{"compound": "Co", "space_group": "P63/mmc", "system": "strained along the (11-20) plane normal, no lateral cell relaxation", "method": "DFT-PBEsol", "remark": "past the first instability in PBEsol", "lowest phonon frequency (over a small supercell's wavevectors without the translations, negative if imaginary, at 12% tensile strain) [THz]": 2.52, "lowest phonon frequency (over a small supercell's wavevectors without the translations, negative if imaginary, at 15% tensile strain) [THz]": 2.07, "lowest phonon frequency (over a small supercell's wavevectors without the translations, negative if imaginary, at 18% tensile strain) [THz]": -0.05, "lowest phonon frequency (over a small supercell's wavevectors without the translations, negative if imaginary, at 27% tensile strain) [THz]": -1.73, "lowest phonon frequency (over a small supercell's wavevectors without the translations, negative if imaginary, at 42% tensile strain) [THz]": -2.04}
{"compound": "GeTe", "space_group": "R3m", "system": "polar rhombohedral structure, in biaxial tension in (10-10), equal strains in the plane, free along its normal", "method": "DFT (r2SCAN)", "lowest phonon frequency (over a small supercell's wavevectors without the translations, negative if imaginary, at 4% biaxial strain) [THz]": 1.26}
{"compound": "SnO2", "space_group": "P42/mnm", "system": "rutile-type, [110] uniaxial tension, all other stress components relaxed", "method": "DFT (r2SCAN)", "lowest phonon frequency (over a small supercell's wavevectors without the translations, negative if imaginary, at 7.5% tensile strain) [THz]": 1.91}
{"compound": "TiAl3", "space_group": "I4/mmm", "system": "D0₂₂, (001)[010] shear, other stress components relaxed", "method": "DFT (r2SCAN)", "lowest phonon frequency (over a small supercell's wavevectors without the translations, negative if imaginary, at 21% shear strain) [THz]": 1.30}